Relaxed structures from a DFT study of interstitial H near the interface of SiO2 on Si(111)

They can include metastable forms and reference structures, such as a clean host or a free molecule. Learned potentials proposed many of the starting structures, and made any amorphous part.

A periodic cell (H7O85Si182, net moment 1 μB), relaxed in HSE06:
274
Lattice="11.5491 0 0 0 13.3358 0 -0.2515 0.7446 30.4363" pbc="T T T"
Si 1.409 3.774 0.229
Si 9.477 3.606 0.566
Si 7.581 0.214 0.66
Si 11.408 0.273 0.697
Si 3.746 6.936 0.742
Si 1.821 10.281 0.744
Si 9.557 10.256 0.685
Si 5.577 10.35 0.703
Si 3.747 0.391 0.786
Si 5.62 3.619 0.819
Si 0.038 6.929 0.766
Si 7.611 6.865 0.866
Si 7.584 2.47 1.412
Si 11.402 2.498 1.437
Si 7.563 9.178 1.373
Si 1.909 5.713 1.519
Si 9.611 5.802 1.475
Si 3.728 9.158 1.525
Si 11.464 9.154 1.528
Si 1.822 12.525 1.451
Si 5.648 12.539 1.532
Si 9.51 12.471 1.485
Si 5.651 5.828 1.592
Si 3.787 2.514 1.732
Si 7.628 2.474 3.794
Si 11.472 2.495 3.81
Si 9.58 5.801 3.833
Si 7.605 9.161 3.769
Si 1.836 12.501 3.822
Si 9.535 12.48 3.839
Si 1.87 5.765 3.868
Si 5.675 5.822 3.921
Si 11.464 9.147 3.868
Si 3.763 9.151 3.87
Si 5.682 12.499 3.878
Si 3.777 2.489 4.02
Si 9.549 1.374 4.605
Si 7.634 4.7 4.602
Si 1.841 8.011 4.619
Si 9.522 8.037 4.602
Si 5.699 8.059 4.64
Si 3.748 11.382 4.64
Si 7.61 11.364 4.618
Si 11.465 11.379 4.624
Si 1.818 1.366 4.663
Si 5.729 1.369 4.679
Si 3.775 4.712 4.738
Si 11.479 4.692 4.65
Si 1.827 1.359 7.019
Si 5.718 1.362 7.023
Si 9.547 1.369 6.969
Si 7.635 4.705 6.962
Si 11.48 4.698 6.998
Si 1.848 8.024 6.971
Si 9.536 8.035 6.972
Si 5.705 8.051 6.995
Si 3.761 11.375 6.999
Si 7.623 11.36 6.977
Si 11.465 11.373 6.978
Si 3.778 4.707 7.061
Si 7.637 0.241 7.774
Si 11.449 0.247 7.792
Si 3.771 0.261 7.792
Si 1.843 3.585 7.795
Si 5.723 3.592 7.773
Si 9.546 3.591 7.757
Si 3.776 6.938 7.783
Si 7.618 6.924 7.777
Si 11.469 6.928 7.761
Si 1.83 10.246 7.756
Si 5.694 10.27 7.779
Si 9.547 10.256 7.771
Si 1.85 3.588 10.139
Si 5.732 3.591 10.114
Si 9.55 3.595 10.104
Si -0.064 6.929 10.12
Si 3.78 6.928 10.127
Si 7.622 6.927 10.141
Si 1.828 10.238 10.109
Si 5.702 10.266 10.135
Si 9.554 10.26 10.136
Si 7.631 13.574 10.125
Si 11.449 13.578 10.148
Si 3.775 0.26 10.156
Si -0.091 2.478 10.891
Si 3.799 2.509 10.893
Si 7.646 2.459 10.892
Si 1.86 5.811 10.916
Si 5.691 5.801 10.917
Si 9.561 5.821 10.889
Si -0.09 9.135 10.948
Si 3.764 9.152 10.883
Si 7.63 9.157 10.92
Si 1.835 12.454 10.888
Si 5.706 12.48 10.938
Si 9.525 12.47 10.964
Si -0.081 2.479 13.231
Si 3.818 2.535 13.239
Si 7.664 2.454 13.238
Si 9.582 5.824 13.235
Si 3.762 9.148 13.221
Si 1.83 12.437 13.231
Si 1.877 5.809 13.275
Si 5.687 5.789 13.274
Si -0.099 9.125 13.325
Si 7.639 9.16 13.28
Si 5.707 12.481 13.303
Si 9.504 12.478 13.337
Si 1.887 1.364 13.841
Si 7.663 4.688 13.937
Si 5.694 8.037 13.949
Si 5.717 1.397 14.027
Si -0.054 4.695 14.026
Si 3.767 11.351 14.027
Si 9.574 1.379 14.115
Si 1.866 8.027 14.054
Si 9.511 8.004 14.132
Si 11.429 11.364 14.07
Si 3.767 4.721 14.185
Si 7.589 11.347 14.189
Si 1.933 1.34 16.123
Si 7.693 4.651 16.25
Si 5.692 8.036 16.263
Si 5.718 1.407 16.369
Si -0.018 4.706 16.372
Si 1.881 8.03 16.406
Si 3.738 11.337 16.372
Si 11.374 11.356 16.427
Si 9.61 1.402 16.504
Si 9.476 7.937 16.525
Si 3.771 4.729 16.628
Si 7.548 11.325 16.608
Si 3.8 13.577 17.028
Si 1.765 10.267 17.096
Si 0.073 13.617 17.063
Si 1.816 3.444 17.153
Si 5.798 3.639 17.161
Si 9.617 3.672 17.235
Si 7.447 6.783 17.156
Si -0.04 6.92 17.171
Si 7.615 13.637 17.167
Si 3.853 7.047 17.308
Si 5.556 10.148 17.274
Si 9.49 10.154 17.306
H 3.746 13.611 18.506
O 0.552 13.788 18.642
O 1.53 2.986 18.73
O 6.913 6.464 18.708
O 1.651 10.295 18.727
O 7.444 0.525 18.791
O 6.13 3.88 18.768
O 9.73 3.904 18.872
O 4.14 7.44 18.909
O 5.248 9.843 18.886
O 9.553 9.933 18.951
Si 1.207 1.624 19.547
Si 0.174 6.814 19.501
Si 6.562 5.173 19.652
H 1.216 5.832 19.875
Si 4.545 8.723 19.854
O 10.265 6.262 20.044
O 0.614 8.273 20.111
O 7.998 11.668 20.072
Si 9.525 4.815 20.207
Si 1.621 9.552 20.151
Si 8.041 13.273 20.153
O 2.553 1.091 20.264
Si 8.911 10.373 20.367
O 9.547 13.791 20.356
O 7.934 4.906 20.458
O 3.149 9.188 20.521
O 0.142 1.891 20.725
O 5.321 5.378 20.684
O 7.988 9.243 21.048
O 5.538 8.49 21.135
O 1.121 10.636 21.227
Si 10.651 0.884 21.443
O 10.06 10.709 21.428
O 7.197 13.77 21.396
O 10.133 4.144 21.523
O 4.775 1.38 21.55
Si 3.178 1.456 21.699
O -0.149 12.886 21.947
Si 6.718 9.157 22.048
Si -0.114 11.275 22.023
O 2.73 2.951 22.137
Si 5.202 5.509 22.293
Si 6.044 0.87 22.391
O 1.404 6.819 22.607
O 6.306 10.618 22.61
O 10.037 1.771 22.657
O 6.649 6.088 22.691
O 3.954 6.436 22.782
O 2.654 13.768 22.846
Si 10.442 3.338 22.871
H 0.621 7.223 22.98
O 5.134 4.1 23.082
O 0.435 3.437 23.238
O 6.638 2.012 23.347
O 5.596 12.983 23.315
O 7.128 8.399 23.44
Si 1.996 3.381 23.522
Si 2.563 6.333 23.628
O 0.01 10.816 23.553
Si 6.041 11.559 23.89
Si 7.047 6.892 24.016
Si 6.02 3.261 24.134
O 9.704 4.006 24.126
O 2.46 4.796 24.077
Si 2.271 0.696 24.404
O 8.442 6.319 24.635
O 2.345 2.285 24.655
O 0.754 13.588 24.669
O 7.236 4.055 24.809
O 4.816 11.047 24.8
O 7.332 11.729 24.865
H 9.86 13.087 24.875
O 2.37 7.126 25.036
Si 0.718 10.568 24.969
O 2.297 10.868 24.956
Si 8.659 4.753 25.07
O 5.827 6.647 25.073
O 5.06 2.796 25.344
O 0.588 9.008 25.311
O 3.303 13.237 25.357
Si 3.544 11.654 25.587
Si 11.112 13.056 25.627
O 0.008 11.543 26.043
Si 1.478 7.929 26.116
Si 7.529 11.964 26.457
O 9.112 4.634 26.619
Si 5.748 6.257 26.646
O 7.5 13.527 26.843
Si 5.095 3.215 26.903
O 8.933 11.303 26.912
O 10.962 13.97 26.938
O 5.751 4.688 27.002
O 0.36 7.138 27.007
O 7.086 6.94 27.196
O 2.489 8.587 27.194
O 3.761 11.441 27.178
O 4.396 6.814 27.292
O 6.358 11.243 27.271
O 3.634 3.217 27.557
O 5.943 2.133 27.73
O 8.514 2.374 27.77
O 10.942 3.141 27.849
O 10.621 9.379 27.773
Si 9.42 3.688 27.9
Si 7.316 1.339 27.96
O 1.556 1.728 27.976
Si 3.77 8.083 28.042
Si 5.011 10.84 28.018
Si -0.043 1.635 28.062
Si 10.926 7.812 28.113
O 4.887 9.237 28.073
Si 9.296 10.259 28.086
O 9.504 7.045 28.172
O 8.066 9.21 28.207
Si 7.992 7.603 28.316
Si 2.744 2.536 28.703
O 9.154 4.384 29.34
O 7.324 0.745 29.458
O 11.054 1.041 29.492
O 3.371 7.669 29.538
O 9.444 11.06 29.476
O 5.068 11.374 29.531
O 3.562 1.456 29.599
O 0.037 7.741 29.575
O 2.192 3.709 29.67
H 0.259 5.179 29.68
O 7.276 7.247 29.7
H 1.574 10.983 29.689
H 5.248 4.382 29.773

A periodic cell (H13O170Si364, charge +1), relaxed in HSE06:
547
Lattice="11.5491 13.3358 0 -11.5491 13.3358 0 -0.2515 0.7446 30.4363" pbc="T T T"
Si -2.006 3.621 0.559
Si -2.046 16.965 0.562
Si -0.111 0.282 0.697
Si 0.018 6.892 0.736
Si 3.75 6.93 0.734
Si -5.951 10.342 0.684
Si -1.956 10.263 0.677
Si 1.851 10.262 0.735
Si 5.601 10.335 0.692
Si 7.607 13.546 0.656
Si -3.958 13.555 0.67
Si 0.022 20.242 0.732
Si 3.749 20.264 0.736
Si -1.968 23.598 0.676
Si 1.845 23.616 0.727
Si 1.95 3.454 0.752
Si -7.779 13.732 0.796
Si 3.803 13.741 0.816
Si 1.973 16.81 0.76
Si -5.888 16.938 0.837
Si 5.677 16.94 0.838
Si -3.931 6.851 0.858
Si -0.109 13.589 0.85
Si -3.94 20.196 0.854
Si -3.962 9.173 1.336
Si -0.093 2.506 1.448
Si 7.587 9.173 1.358
Si -9.704 12.521 1.448
Si -3.919 15.805 1.425
Si 7.65 15.802 1.406
Si -0.095 15.868 1.399
Si 1.894 5.721 1.488
Si -1.942 5.799 1.496
Si -0.06 9.131 1.496
Si 3.759 9.148 1.528
Si -7.8 9.153 1.514
Si -5.887 12.524 1.517
Si -2.049 12.46 1.527
Si 1.887 12.502 1.46
Si 5.684 12.518 1.524
Si 9.54 12.475 1.476
Si -1.943 19.148 1.485
Si 1.889 19.07 1.501
Si -0.062 22.477 1.494
Si -5.891 19.157 1.589
Si 5.658 19.159 1.59
Si -7.737 15.84 1.768
Si 3.825 15.849 1.783
Si -3.932 9.158 3.746
Si -0.081 2.492 3.824
Si -1.966 5.797 3.848
Si -0.077 9.136 3.847
Si 7.613 9.159 3.758
Si -9.706 12.498 3.819
Si 1.849 12.494 3.837
Si 9.544 12.481 3.831
Si -3.913 15.808 3.807
Si -0.081 15.816 3.803
Si 7.646 15.808 3.794
Si -1.969 19.136 3.84
Si -0.076 22.477 3.843
Si 1.868 5.773 3.851
Si 3.772 9.147 3.872
Si -7.777 9.15 3.86
Si -5.865 12.498 3.869
Si -2.009 12.475 3.877
Si 5.693 12.495 3.874
Si 1.869 19.112 3.86
Si -5.871 19.157 3.918
Si 5.682 19.158 3.919
Si -7.764 15.824 4.055
Si 3.793 15.826 4.066
Si -3.91 4.696 4.605
Si -2.019 8.038 4.597
Si 1.849 8.011 4.616
Si -5.837 8.061 4.629
Si 5.713 8.058 4.638
Si -7.793 11.38 4.636
Si -3.942 11.355 4.615
Si -0.07 11.364 4.62
Si 3.768 11.376 4.643
Si 7.624 11.361 4.611
Si -1.997 14.709 4.619
Si 9.555 14.703 4.617
Si -3.912 18.036 4.606
Si -0.063 18.025 4.638
Si -2.016 21.376 4.595
Si 1.849 21.354 4.615
Si -0.075 24.709 4.611
Si -0.06 4.693 4.653
Si 3.775 4.721 4.733
Si -9.728 14.698 4.667
Si -5.813 14.701 4.685
Si 1.825 14.7 4.663
Si 5.747 14.701 4.683
Si 3.777 18.061 4.737
Si -3.912 4.705 6.963
Si -0.065 4.7 7
Si -2.008 8.038 6.968
Si 1.85 8.025 6.969
Si -5.837 8.055 6.986
Si 5.709 8.053 6.992
Si -7.784 11.376 6.995
Si -3.924 11.358 6.976
Si -0.077 11.369 6.977
Si 3.767 11.375 7.001
Si 7.629 11.36 6.971
Si -9.72 14.694 7.021
Si -5.826 14.696 7.025
Si -1.997 14.706 6.981
Si 1.828 14.695 7.02
Si 5.727 14.697 7.024
Si 9.551 14.703 6.977
Si -3.913 18.043 6.964
Si -0.067 18.03 6.99
Si -2.008 21.374 6.966
Si 1.852 21.363 6.967
Si -0.08 24.707 6.968
Si 3.776 4.713 7.057
Si 3.779 18.051 7.06
Si -0.095 0.244 7.791
Si -1.997 3.592 7.755
Si 1.847 3.587 7.794
Si -3.925 6.926 7.771
Si -0.075 6.931 7.759
Si 3.781 6.943 7.78
Si 1.838 10.246 7.756
Si -5.851 10.27 7.777
Si -1.997 10.257 7.768
Si 5.703 10.271 7.777
Si -7.774 13.597 7.789
Si -3.908 13.575 7.774
Si -0.093 13.58 7.792
Si 3.778 13.599 7.787
Si 7.643 13.574 7.777
Si -5.826 16.931 7.767
Si -1.999 16.93 7.757
Si 1.848 16.924 7.791
Si 5.725 16.93 7.768
Si -3.924 20.263 7.773
Si -0.074 20.264 7.751
Si 3.783 20.282 7.777
Si -1.995 23.593 7.767
Si 1.835 23.585 7.751
Si -1.998 3.599 10.103
Si 1.85 3.591 10.138
Si -3.926 6.931 10.136
Si -0.063 6.933 10.118
Si 3.781 6.932 10.124
Si 1.83 10.24 10.108
Si -5.847 10.268 10.132
Si -1.994 10.263 10.133
Si 5.703 10.269 10.132
Si -3.917 13.576 10.124
Si -0.098 13.579 10.148
Si 7.632 13.575 10.126
Si 11.45 13.579 10.146
Si -5.818 16.93 10.109
Si -1.998 16.935 10.104
Si 1.85 16.927 10.136
Si 5.732 16.93 10.11
Si -3.926 20.267 10.137
Si -0.063 20.267 10.112
Si 3.782 20.269 10.122
Si -1.994 23.599 10.132
Si 1.829 23.577 10.104
Si -7.774 13.598 10.153
Si 3.776 13.599 10.152
Si -0.089 2.48 10.887
Si -1.985 5.826 10.884
Si 1.863 5.816 10.912
Si -0.087 9.139 10.946
Si -7.783 9.156 10.879
Si -3.916 9.161 10.915
Si 3.767 9.155 10.88
Si -9.712 12.457 10.884
Si -5.842 12.484 10.933
Si 1.839 12.457 10.884
Si 5.707 12.484 10.934
Si -7.748 15.848 10.889
Si -3.902 15.799 10.886
Si -0.088 15.817 10.886
Si 3.802 15.849 10.889
Si 7.648 15.799 10.887
Si -5.855 19.141 10.91
Si 5.694 19.141 10.91
Si -1.985 19.163 10.884
Si 1.864 19.152 10.908
Si -3.915 22.497 10.916
Si -0.087 22.473 10.942
Si -2.021 12.474 10.962
Si 9.529 12.474 10.962
Si -0.084 2.483 13.227
Si -1.968 5.831 13.23
Si 3.76 9.152 13.217
Si -9.721 12.441 13.227
Si 1.829 12.441 13.227
Si -3.888 15.795 13.232
Si -0.083 15.82 13.226
Si 7.662 15.795 13.233
Si -7.733 15.876 13.234
Si 3.817 15.876 13.233
Si -1.968 19.167 13.23
Si 3.759 22.488 13.216
Si 1.875 5.815 13.271
Si -0.101 9.13 13.322
Si -3.912 9.165 13.275
Si -5.846 12.486 13.297
Si -2.047 12.483 13.334
Si 5.703 12.486 13.299
Si 9.502 12.483 13.334
Si -5.863 19.129 13.268
Si 5.687 19.13 13.267
Si 1.876 19.151 13.268
Si -3.912 22.501 13.277
Si -0.102 22.465 13.319
Si -9.663 14.705 13.833
Si 1.887 14.705 13.833
Si -3.885 4.694 13.929
Si -5.855 8.043 13.94
Si 5.695 8.042 13.942
Si -3.885 18.03 13.929
Si -0.055 4.701 14.018
Si 1.866 8.033 14.049
Si -7.783 11.357 14.02
Si 3.766 11.356 14.022
Si -5.832 14.738 14.02
Si 5.717 14.738 14.021
Si -0.054 18.038 14.016
Si 1.865 21.369 14.046
Si -2.038 8.011 14.129
Si -0.119 11.37 14.065
Si -1.976 14.721 14.11
Si 9.573 14.72 14.112
Si -2.038 21.347 14.13
Si -0.119 24.705 14.065
Si -3.961 11.353 14.18
Si 7.588 11.354 14.182
Si -7.78 18.063 14.178
Si 3.769 18.063 14.176
Si -9.621 14.682 16.115
Si 1.928 14.682 16.114
Si -3.86 17.994 16.241
Si 7.69 17.994 16.241
Si -5.86 8.041 16.254
Si 5.69 8.04 16.257
Si -0.022 4.711 16.363
Si 1.877 8.036 16.402
Si -7.815 11.343 16.365
Si 3.734 11.343 16.367
Si -0.178 11.363 16.422
Si -5.835 14.748 16.362
Si 5.715 14.749 16.364
Si -0.022 18.048 16.361
Si 1.876 21.372 16.398
Si -0.179 24.699 16.422
Si -2.075 7.947 16.523
Si -1.945 14.743 16.5
Si 9.605 14.743 16.503
Si -2.076 21.283 16.526
Si -4.007 11.332 16.598
Si 7.541 11.333 16.6
Si -7.779 18.071 16.622
Si 3.769 18.072 16.619
Si -7.752 13.584 17.021
Si 3.798 13.584 17.02
Si 1.816 3.452 17.142
Si -4.101 6.791 17.146
Si 1.763 10.274 17.092
Si -11.478 13.625 17.057
Si 0.071 13.624 17.054
Si 1.816 16.789 17.139
Si -5.751 16.979 17.15
Si 5.797 16.982 17.15
Si 1.763 23.61 17.088
Si -1.934 3.679 17.229
Si -0.041 6.925 17.162
Si -3.938 13.642 17.162
Si 7.611 13.643 17.166
Si -1.933 17.015 17.225
Si -4.102 20.125 17.151
Si -0.041 20.262 17.163
Si 3.852 7.053 17.3
Si -5.994 10.155 17.265
Si -2.064 10.167 17.299
Si 5.555 10.154 17.267
Si 3.851 20.391 17.297
Si -2.065 23.505 17.302
H -7.807 13.619 18.499
H 3.741 13.619 18.499
O -10.995 13.798 18.634
O 0.552 13.798 18.632
O 1.528 2.998 18.719
O -4.639 6.472 18.697
O 1.647 10.306 18.724
O 1.526 16.336 18.717
O -4.641 19.802 18.701
O 1.649 23.639 18.719
O -4.117 13.859 18.787
O 7.432 13.861 18.791
O -5.414 17.216 18.757
O 6.132 17.222 18.757
O -1.82 3.913 18.867
O 4.14 7.444 18.902
O -6.301 9.849 18.878
O 5.248 9.847 18.88
O -2.011 9.964 18.947
O -1.817 17.248 18.863
O 4.137 20.784 18.899
O -2.014 23.304 18.949
Si 0.173 6.819 19.491
Si -10.344 14.973 19.538
Si 1.204 14.974 19.533
Si 0.174 20.158 19.493
Si -4.987 18.509 19.643
Si 6.561 18.517 19.64
Si -7.007 8.729 19.844
Si 4.545 8.726 19.846
H 1.216 5.839 19.865
H 1.218 19.177 19.867
O -1.285 6.271 20.038
O -1.284 19.606 20.037
O 0.612 8.28 20.101
Si 1.621 9.556 20.143
O -3.571 11.683 20.105
O 7.975 11.687 20.111
O 0.612 21.618 20.103
Si 1.62 22.896 20.142
Si -2.026 4.825 20.201
Si -3.517 13.289 20.154
Si 8.034 13.293 20.159
Si -2.024 18.16 20.196
O -2.004 13.796 20.34
O 9.547 13.799 20.342
O -8.998 14.444 20.258
O 2.551 14.446 20.253
O -3.618 4.916 20.45
Si -2.648 10.387 20.369
O -3.615 18.247 20.45
Si -2.648 23.728 20.373
O 3.149 9.192 20.514
O 3.148 22.531 20.514
O 0.138 1.907 20.714
O 0.139 15.24 20.712
O -6.229 18.703 20.678
O 5.317 18.72 20.67
O -3.56 9.245 21.046
O -3.56 22.584 21.049
O -6.013 8.493 21.125
O 5.538 8.492 21.128
O 1.123 10.636 21.227
O 1.12 23.98 21.219
O -1.492 10.717 21.425
O -4.344 13.824 21.398
O 7.21 13.833 21.402
Si -0.899 14.228 21.422
Si 10.65 14.232 21.429
O -1.491 24.058 21.426
O -1.421 4.158 21.521
O 4.773 14.738 21.544
O -1.417 17.489 21.515
O -6.78 14.734 21.552
Si -8.378 14.809 21.693
Si 3.178 14.813 21.683
O -0.145 12.897 21.928
O -0.145 26.236 21.931
Si -4.833 9.155 22.04
Si 6.719 9.153 22.044
Si -0.114 11.286 22.007
Si -0.113 24.626 22.012
O -8.829 16.303 22.134
O 2.722 16.304 22.13
Si -6.351 18.837 22.285
Si 5.196 18.85 22.277
Si -5.514 14.218 22.391
Si 6.035 14.22 22.392
O 1.408 6.82 22.579
O -5.24 10.614 22.608
O 6.31 10.609 22.62
O -1.513 15.109 22.644
O 10.032 15.115 22.645
O 1.399 20.164 22.588
O -4.904 6.087 22.68
O -4.9 19.408 22.685
O 3.954 6.436 22.769
O -8.902 13.783 22.839
O 2.655 13.785 22.833
O 3.951 19.779 22.768
Si -1.115 3.345 22.865
H 0.602 7.185 22.942
Si -1.112 16.676 22.856
H 0.624 20.589 22.952
O -6.426 17.435 23.089
O 5.125 17.441 23.067
O 0.425 3.447 23.243
O 0.427 16.775 23.242
O -5.956 12.975 23.29
O 5.583 12.972 23.279
O -4.429 8.398 23.436
O -4.946 15.336 23.392
O 6.59 15.337 23.402
O -4.425 21.724 23.435
Si 1.988 3.393 23.52
O 0.006 10.851 23.548
Si 1.991 16.734 23.513
O 0.013 24.176 23.544
Si 2.56 6.34 23.61
Si 2.558 19.685 23.611
Si -5.51 11.56 23.88
Si 6.041 11.566 23.884
Si -4.511 6.891 24.007
Si -4.511 20.218 24.007
O -1.86 4.006 24.122
O 2.451 4.809 24.077
Si 5.992 16.618 24.147
O -1.857 17.33 24.118
O 2.448 18.15 24.07
Si -5.554 16.602 24.156
Si -9.282 14.044 24.398
Si 2.278 14.051 24.387
O -3.119 6.324 24.635
O -3.118 19.647 24.638
O -10.797 13.599 24.671
O 0.752 13.617 24.656
O -9.206 15.632 24.652
O 2.34 15.637 24.651
O -6.732 11.054 24.798
O 4.816 11.062 24.802
O -4.323 17.381 24.823
O 7.221 17.398 24.813
O -4.219 11.741 24.863
O 7.325 11.76 24.865
H -1.706 13.116 24.865
H 9.856 13.105 24.884
O 2.366 7.15 25.01
Si 0.72 10.579 24.954
O 2.295 10.884 24.955
O 2.367 20.487 25.016
Si 0.714 23.918 24.96
O 2.296 24.208 24.957
Si -2.902 4.757 25.064
Si -2.9 18.082 25.057
O -5.736 19.964 25.057
O 5.815 19.968 25.059
O 0.576 9.025 25.302
O -8.245 13.247 25.344
O 0.572 22.357 25.297
O 3.294 13.253 25.351
O -6.516 16.175 25.381
O 5.016 16.217 25.37
Si -8.007 11.665 25.577
Si 3.545 11.67 25.582
Si -0.437 13.055 25.582
Si -0.438 26.402 25.63
O 0.003 11.558 26.031
O 0.004 24.886 26.04
Si 1.468 7.936 26.093
Si 1.459 21.274 26.094
Si -4.033 11.953 26.456
Si 7.53 11.987 26.457
O -2.457 4.646 26.616
O -2.427 17.953 26.608
Si -5.814 19.612 26.638
Si 5.731 19.637 26.643
O 7.504 13.552 26.849
O -2.619 11.302 26.919
O 8.929 11.309 26.91
O -4.067 13.515 26.865
O -0.573 13.964 26.928
Si -6.462 16.595 26.938
Si 5.092 16.614 26.93
O 0.336 7.142 26.963
O 10.97 13.969 26.95
O -5.759 18.051 27.035
O 0.333 20.465 26.96
O 5.784 18.076 27.05
O -4.536 7.101 27.18
O 2.464 8.588 27.191
O -7.786 11.456 27.171
O 3.756 11.462 27.176
O -4.504 20.354 27.173
O 2.447 21.926 27.2
O 4.367 6.812 27.27
O -5.19 11.204 27.259
O 6.356 11.268 27.27
O 4.351 20.159 27.26
O 3.623 16.637 27.59
O -7.913 16.653 27.611
O 5.924 15.494 27.726
O -0.611 3.151 27.806
O -0.912 9.393 27.821
O -5.619 15.487 27.751
O -3.035 15.698 27.779
O 8.491 15.748 27.823
O -0.927 22.709 27.797
Si -2.123 3.71 27.895
O -9.979 15.111 27.938
O -0.629 16.473 27.924
Si -2.164 17.036 27.906
Si -0.028 1.659 28.047
Si 3.758 8.089 28.023
O 4.878 9.241 28.026
Si -6.549 10.836 28.01
Si 5.008 10.845 28.004
Si -4.257 14.678 27.966
Si 7.299 14.699 27.966
Si -0.016 15.005 27.986
Si 3.734 21.418 28.035
O -2.092 7.078 28.066
Si -0.647 7.795 28.076
O -6.698 9.237 28.079
Si -2.224 10.296 28.118
O 1.559 15.087 28.057
O -2.081 20.384 28.104
Si -0.645 21.125 28.077
Si -2.244 23.611 28.091
O -3.482 22.574 28.247
Si -3.58 7.653 28.319
Si -3.576 20.966 28.303
O -3.454 9.269 28.36
Si -8.86 15.971 28.713
Si 2.728 15.991 28.746
H -1.017 13.372 29.217
O -2.316 4.436 29.336
O -2.398 17.75 29.336
O -0.554 14.199 29.44
O -0.458 1.082 29.492
O -0.012 7.608 29.54
O 3.382 7.691 29.529
O -2.013 11.203 29.457
O -6.471 11.385 29.517
O 5.057 11.356 29.526
O -4.195 14.083 29.465
O 7.295 14.084 29.456
O 0.007 20.95 29.537
O 3.36 20.988 29.534
O -2.081 24.43 29.469
O 1.992 3.815 29.598
O -8.036 14.915 29.635
O 2.024 17.179 29.602
O -4.255 7.206 29.696
H 1.609 10.993 29.679
O 3.549 14.93 29.653
O -4.266 20.567 29.689
H 1.606 24.323 29.672
H -6.283 17.69 29.792
H 5.252 17.693 29.796
